{"compound": "ordered ZnS₀.₆Se₀.₄ (112̄0) surface", "space_group": "R3m", "system": "5.8 Å thick film", "method": "DFT-PBE", "electron affinity [eV]": 3.3}
{"compound": "ScGaAl₂N₄", "space_group": "Pm", "system": "O atom occupying a N lattice site (O_N) (next to 1 Al, 2 Ga and 1 Sc), doped with 25% O, biaxially strained by +1.6% in the (001) plane ({10-10} in parent hexagonal indices)", "method": "DFT-PBE", "remark": "doubtful: the moment doesn't fit the electron count, so bands are partly filled on this k-mesh", "total spin magnetic moment of the cell [μ_B]": 0.653, "largest local magnetic moment (spin contribution) [μ_B]": 0.122}
{"compound": "C11b WSi₂", "system": "neutral vacant Si site (Va_Si), in the tungsten-rich limit, using a cell of 27 atoms", "method": "DFT-PBEsol", "E_form [eV]": 2.2}
{"compound": "CdHgSSe (112̄0) surface", "space_group": "P3m1", "system": "4.2 Å thick film", "method": "hybrid DFT (HSE06)", "electron affinity [eV]": 3.5}
{"compound": "InAlGa2As3Sb", "space_group": "Cm", "method": "DFT (LDA)", "ΔH_mix relative to InGa₃As₃Sb (Cm) and InAl₃As₃Sb (Cm) [meV atom⁻¹]": 12.67}
{"compound": "WMo2", "space_group": "Fmmm", "method": "PET-OMAD-S (machine-learned potential)", "V/N [Å^3/atom]": 15}
{"compound": "2H-GaAs (101̄0) surface", "system": "10.3 Å thick film", "method": "DFT (r2SCAN)", "surface energy σ [J/m2]": 0.6, "experiment": "GaAs (zinc-blende, F-43m): surface energy = 0.86 J/m² ((110) face)"}
{"compound": "ordered Mg₀.₅Zn₀.₅Se", "system": "thin (112̄0)-oriented layer, thickness ≈ 8 Å", "method": "DFT-PBEsol", "a-axis length [Å]": 6.713, "b-axis length [Å]": 7.071, "average nearest-neighbor distance [Å]": 2.434, "height difference Δz between the highest and lowest atoms [Å]": 6.696}